N6Si2Sr5 [#12], (20-1) face by DFT-r2SCAN => surface formation energy 0.91 J/m²
CuKSSe2Ti [#63], (130) face by DFT-r2SCAN => surface formation energy 0.33 J/m²
K7SbSc8Se18 [#12], (20-1) face by r2SCAN+rVV10 => surface formation energy 0.46 J/m²
O6Ti2V [#136], (210) face by r2SCAN+U+rVV10 (remark: may be polar) => surface formation energy 1.21 J/m²
BaO9Si4 [#150], (02-21) face by DFT-r2SCAN => surface formation energy 1.33 J/m²
Zr3AlO [Cmcm], (001) surface by DFT-r2SCAN => surface formation energy 1.91 J/m²
CaCdHfS4 [#91], (110) face by DFT-r2SCAN => surface formation energy 0.51 J/m²
hexagonal close-packed xenon, (10-13) face by r2SCAN+rVV10 => surface formation energy 0.07 J/m²
gallium oxyhydroxide (GaO(OH)) [#160], (01-15) face by r2SCAN+rVV10 (remark: may be polar) => surface formation energy 1.19 J/m²
NNb3 [#62], (111) face by DFT-r2SCAN => surface formation energy 2.65 J/m²
Ga3InSe5 [#1], (11-2) face by DFT-r2SCAN => surface formation energy 0.32 J/m²
strontium indate (SrIn2O4) [#62], (100) face by DFT-r2SCAN => surface formation energy 1.21 J/m²
Ca3OSb [#221], (211) face by DFT-r2SCAN => surface formation energy 0.36 J/m²
AlBe10Cl3F20 [#5], (100) face by DFT-r2SCAN => surface formation energy 0.19 J/m²
Hf3Ta2Si3N [P63/mcm], (10-10) surface by DFT-r2SCAN => surface formation energy 2.35 J/m²
Al3AsS3 [#36], (010) face by r2SCAN+rVV10 => surface formation energy 0.59 J/m²
Pt3W [#59], (011) face by DFT-r2SCAN => surface formation energy 2.34 J/m²
tetragonal cesium azide [#140], (101) face by r2SCAN+rVV10 => surface formation energy 0.30 J/m²
AlF6Rh [#148], (11-20) face by DFT-r2SCAN => surface formation energy 1.14 J/m²
Al2GeSe4 [#166], (0001) face by r2SCAN+rVV10 => surface formation energy 0.12 J/m²
ordered Mg0.75Cd0.25S [#215], (331) face by DFT-r2SCAN => surface formation energy 0.79 J/m²
O11S2Si6 [#5], (001) face by DFT-r2SCAN (remark: may be polar) => surface formation energy 0.74 J/m²
Sc2SiO5 [C2/c], (111) surface by DFT-r2SCAN => surface formation energy 1.36 J/m²
BC2Ti2V [#63], (010) face by DFT-r2SCAN => surface formation energy 2.07 J/m²